Ta2O5 [Cmmm], +4.5% biaxial (001) strain at constant perpendicular cell length
functional: PET-MAD-S 1.6 (machine-learned potential)
E(ε) − E(0): 85.32 meV atom⁻¹
half-trace of the in-plane stress tensor (compression negative): 20.04 GPa

Nb3TiO8 [P2/m]
functional: MACE-MPA-0 (machine-learned potential)
lowest ω_opt(Γ) (< 0 if imaginary): 52.96 cm^-1

Mn2SSe [P-6m2], +2% uniaxial strain along [1-100]
functional: PBE
calculated band-gap energy: 0.00 eV

TiNb5C3N3 [Cm], -2.4% biaxial (010) strain at constant perpendicular cell length
functional: PBE
density of states within about 0.4 eV of the Fermi energy: 0.376 states/eV per atom
E(ε) − E(0): 28.91 meV atom⁻¹
half-trace of the in-plane stress tensor (compression negative): -18.73 GPa